First-principles data

crystal	symmetry	system	theory	remark	result
perovskite BaTiO3 with 1 Ca for Ba and 1 Hf for Ti in 8 formula units	-	one quasi-random cell, stress-free, space group R3m	DD-PBE0 on r2SCAN+rVV10 geometries	not checked against measurements	calculated band gap 4.0 eV
dimerized Si(100)-(2×1) slab with one Si–NH₂ and one Si–H bond per dimer (all Si–NH₂ on the same side of the row)	-	loss peak (mostly the scissor of NH2 bonded to Si) in the infrared difference spectrum (after less before, reacting groups only, field normal to the surface, 20 cm-1 line width) of the step N-H* + HfCl4 → N-HfCl3* + HCl, 1.2 nm² cell	r2SCAN+rVV10	not checked against measurements; the product may have lower forms	infrared intensity lost (per cell, as that of one line of the same height) 17 km/mol
W	Pm-3n	Hf on W's site, the lowest of the inequivalent sites	RPBE on r2SCAN geometries	not checked against measurements	solution energy (against bulk Hf) 0.16 eV
amorphous In-Ga-Zn-O (In:Ga:Zn = 3:2:1)	-	O atom (bonded to 2 In, 1 Ga and 1 Zn; 3.32 Å from the defect) at an O vacancy holding one H (charge -1; as H on metal; the missing O was bonded to 2 In and 2 Ga; nearest metals Ga at 1.6 Å, In at 2.1 Å, Ga at 2.2 Å, In at 2.8 Å and Zn at 3.4 Å)	DFT-r2SCAN	such values missed their lab check; a learned potential made the glass; it may ionize in a larger cell; metals trap two of the electrons, and in HSE06 such forms are almost never as stable as charge +1	quadrupole coupling C_Q of ¹⁷O -2.57 MHz; field-gradient asymmetry η 0.89
HfZrO4	Pc	La on Zr's site next to W on Hf's site, polar orthorhombic phase, Hf and Zr in alternate (001) planes, charge -1, spin 1, about C1 symmetry, nucleus: Hf with 7 O at 2.05 to 2.24 Å, 3.5 Å from the atom with the most spin	DFT-HSE06	hardly checked against measurements for such a metal; the isotropic part lacks core polarization	principal ¹⁷⁷Hf hyperfine value (smallest in size) 5.23 MHz; principal ¹⁷⁷Hf hyperfine value (middle in size) 5.46 MHz; principal ¹⁷⁷Hf hyperfine value (largest in size) 6.30 MHz
homogeneous gas reaction SiCl(CH₃)₃ + F → SiCl(CH₂)(CH₃)₂ + HF (abstraction by F)	-	-	ωB97X-D3(BJ)	-	F-H distance (new bond in the second product) 0.93 Å; F-H Mayer bond order (new bond in the second product) 0.97; Hirshfeld charge on the F in the second product -0.22 e
loss of one H atom from adsorbed Hf(NH)F₂ to the Hf/N-terminated HfN(100) surface, leaving HfNF₂* and H*	-	-	rev-vdW-DF2	the barrier may be too low, as DFT didn't follow the whole path	N-H distance in the transition state (breaking bond) 1.39 Å; magnitude of the transition state's imaginary frequency (rigid slab) 1296 cm-1; net Bader charge on the adsorbate in the transition state -1.21 e; zero-point correction to the forward barrier -0.12 eV
amorphous In-Ga-Zn-O (In:Ga:Zn = 1:4:1)	-	In atom (bonded to 6 O; 3.69 Å from the defect) at an O vacancy (charge +2; the missing O was bonded to 1 In, 2 Ga and 1 Zn; nearest metals Ga at 1.9 Å, Zn at 2.2 Å, In at 2.3 Å, Ga at 2.4 Å and Ga at 3.5 Å)	DFT-r2SCAN	such values missed their lab check, which had only other elements; a learned potential made the glass; includes a lasting rearrangement of the glass; the sign means little, as η is near 1	quadrupole coupling C_Q of ¹¹⁵In 229 MHz; field-gradient asymmetry η 0.95
w-Al₀.₆₇Sc₀.₃₃N(0001) capacitor (Mo(110) electrodes, shorted, V = 0)	-	8 cation planes thick, ordered alloy with zigzag chains of the rarer cation, bcc Mo strained to fit the film, abrupt single-domain model, with W in place of the metal of the electrode's first plane at its top interface, polarized toward the top interface	r2SCAN+rVV10	not checked against measurements	shift of the top interface's electron barrier from the unmodified interface's 0.07 eV
the reaction Ni(acac)* → Ni* + acac* on Ni/Si-terminated NiSi(010) (axes b < a < c)	-	acac: acetylacetonate	r2SCAN+rVV10//rev-vdW-DF2	this method puts whole depositions too far uphill	reaction energy (each species adsorbed separately) -1.51 eV
[La(C₆H₆O₇)(H₂O)₇]+ (solvent: water)	-	capped square antiprismatic, singlet, ligand bound by 2 carboxyl O, protonated at alcohol O and carboxyl O; ligand, in any protonation state: citrate	ωB97M-V/SMD//B3LYP-D4 with no outer waters	-	HOMO energy -9.863 eV; LUMO energy (may be a diffuse state) 0.329 eV; continuum solvation energy -598.0 kJ/mol; dipole moment (about the center of mass) 31.64 D
elemental ruthenium	P6₃/mmc	cleavage fracture on a (0001) plane decorated with Ta_Ru substitutional defects, 5.26 Ta per nm² or 1 per 3 primitive cells of the plane, neutral cell, cut between atomic planes 2.13 Å apart	RPBE on rescaled r2SCAN geometries	not checked against measurements	change in the rigid work of separation per Ta atom (from the pure crystal's) -0.14 eV; peak traction (in rigid separation, estimated at r2SCAN's peak opening) 33.6 GPa; relative change in the peak traction (from the pure crystal's, estimated at r2SCAN's peak opening) -3.7 %
monoclinic zirconium(IV) oxide	-	Ru_Zr center, charge -1, spin 1/2, about C1 symmetry, nucleus: O with 3 Zr at 2.13 to 2.28 Å and 1 Ru at 2.23 Å, 2.23 Å from the atom with the most spin	r2SCAN on HSE06 geometries	in a test radical the isotropic part was over 25% off the all-electron value	isotropic ¹⁷O hyperfine coupling a -7.16 MHz; axial ¹⁷O hyperfine coupling b (A∥ = a + 2b) -2.51 MHz
O vacancy near the interface of amorphous Al₂O₃ on single-layer WSe₂	-	2.1 Å into the amorphous Al2O3 from interface 1, at a site bonded to 3 Al	HSE06+D3(BJ)	one site in one model; one charge is only metastable; not converged with the cell's size; a lower structure may be missing; this method missed its lab check; includes rebonding	vertical level above valence band of monolayer WSe2 (charge +1 to +2) -0.11 eV; relaxation energy after the vertical transition (charge +1 to +2) 2.21 eV; mass-weighted displacement ΔQ between the charge states (+2/+1) 12.1 amu^½ Å
amorphous In-Ga-Zn-O (In:Ga:Zn = 3:1:1)	-	Zn atom (bonded to 4 O; to 3 O without the defect; 3.65 Å from the defect) at an O vacancy (charge +2; the missing O was bonded to 3 In and 1 Zn; nearest metals In at 2.5 Å, In at 2.6 Å, Zn at 2.7 Å, In at 2.9 Å and In at 3.4 Å)	DFT-r2SCAN	not checked against measurements; a learned potential made the glass; without the cell's charged background, about 0.2 eV higher per unit of positive charge; with the core hole its sign may differ	initial-state Zn 1s binding-energy shift (relative to its element's mean in the defect-free film) 0.39 eV; initial-state Zn 1s binding-energy shift (relative to the same atom without the defect) -0.56 eV
the aqueous cleavage of the Si-O bond of SiH(GeH3)2-OH (a cluster model of SiGe) by water	-	3 further explicit waters, in pure water, associative path	LC-ωPBE-D3(BJ)/SMD//B3LYP-D4	this method missed its lab check	Gibbs energy of the reactant complex relative to the separated reactants (25 °C) 11.0 kJ/mol; Gibbs energy of the intermediate relative to the separated reactants (adduct, 25 °C) 96.3 kJ/mol; Gibbs energy of the product complex relative to the separated reactants (25 °C) 10.4 kJ/mol
reaction [Ce(C₂HO₄)(H₂O)₇]²⁺ ⇌ [Ce(C₂O₄)(H₂O)₇]⁺ + H⁺ in aqueous solution	-	ligand, in any protonation state: oxalate	r2SCAN-D4/SMD//B3LYP-D4 with no outer waters and a literature proton hydration energy	the same calculation in ωB97M-V/SMD missed its lab check; the method's mean absolute error on like measurements is 4.0 log units; Ce's f orbital was held fixed, which can move it by several kJ/mol	pKa at 25 °C -1.4
indium gallium zinc oxide	-	knocked-on oxygen atom, layered, Ga/Zn-ordered structure, axes b < a < c, bonded to 3 In and 1 Zn, 182-atom cell at 0 K, kicked about 3° off [010], 43° from pointing at a bonded neighbour, on a line that passes 0.2 Å from the O atom 3.3 Å ahead, one trajectory after a recoil of 14.3 eV	RPBE on r2SCAN geometries	not checked against measurements; may be off, as a trajectory didn't conserve energy well; may depend on the k-points and the cell's size	potential energy over the perfect crystal's (at the trajectory's highest frame) 10.74 eV
V_O–F complex near the SiO₂/polar GaN interface	-	1.4 Å into the amorphous SiO2 from interface 2, the N face, (000-1), of GaN against SiO2	HISS	one site in one model; shallow levels aren't counted; its depth differs with its charge	stable charge with the Fermi level at the VBM of GaN 1 e; stable charge with the Fermi level at the CBM of GaN -1 e
H-terminated Ge(111) (one H per surface Ge atom)	-	ordered monolayer of the alkene C14H28 (Ge-H* + R-CH=CH2 → Ge-CH2CH2R*, R = dodecyl)	optB88-vdW on rev-vdW-DF2 geometries	not checked against measurements; a small difference, which magnifies errors	reaction energy per added molecule (on going from 3.61 to 4.81 per nm², negative if favourable) -3.0 eV
α-cristobalite SiO2(101) with 4.9 single silanols per nm²	-	adsorbed product of the step O-Zr(MeCp)2(OMe)* + O3 → O-Zr(MeCp)(OMe)(MeCpO3)* (earlier: Zr(MeCp)2Me(OMe) binds at O-H and loses Me as CH4), coverage 0.61 per nm²	r2SCAN on r2SCAN+rVV10 geometries	the product may have lower forms	shift of the vacuum level by the adsorbate (relative to the adsorbate-free surface) -0.88 eV
columbium	-	Ta_Nb center	DFT-PBEsol	this method makes the host too soft in shear; a doubtful electronic state; this method missed its lab check	slope of the formation energy with tensile biaxial strain in the (110) plane -1 meV/%; slope of the formation energy with tensile strain under uniaxial stress along [100] -1 meV/%
magnesium monoxide	-	S_O center, charge +3, spin 1/2, about C1 symmetry, nucleus: O with 6 Mg at 2.08 to 2.17 Å, 3.35 Å from the atom with the most spin	PBEsol on HSE06 geometries	this charge is never the stable one; the sign means little, as η is near 1	quadrupole coupling eQVzz/h of ¹⁷O 0.86 MHz
reaction AlCpCl2* → AlCpCl* + Cl* on Al/Cu-terminated θ-CuAl2(101)	-	-	harmonic transition-state theory on r2SCAN+rVV10//rev-vdW-DF2	the same calculation in rev-vdW-DF2 missed its lab check on barriers	log10 of the forward rate constant in s⁻¹ (200 °C) 11.9; log10 of the forward rate constant in s⁻¹ (300 °C) 12.1; log10 of the forward rate constant in s⁻¹ (400 °C) 12.2; log10 of the backward rate constant in s⁻¹ (300 °C, per site at unit coverages) 11.9; log10 of the reaction probability per collision from the gas (300 °C) 0.0